{"compound": "hexagonal CsRbLa2O4", "space_group": "P-6m2", "method": "r2SCAN+D4", "calculated widest DOS gap near the Fermi level E_F [eV]": 3.539, "calculated HOMO-LUMO gap [eV]": 3.539}
{"compound": "tetragonal Ta8Ir", "space_group": "I4/mmm", "system": "(110) face, thickness t = 20.5 Å", "method": "DFT-r2SCAN", "work function Φ [eV]": 4.85}
{"compound": "tetragonal In3S4", "space_group": "I4_1/amd", "system": "Ge_In defect (6-fold site), 1 in every 12 substituted", "method": "DFT-r2SCAN", "mean density of states in a window of roughly ±0.4 eV centred on E_F [states/eV per atom]": 0.270}
{"compound": "hexagonal MgMoN2", "space_group": "P6_3/mmc", "system": "Sc_Mg defect, 12.5% Sc substitution", "method": "DD-PBE0", "calculated HOMO-LUMO gap [eV]": 0.000}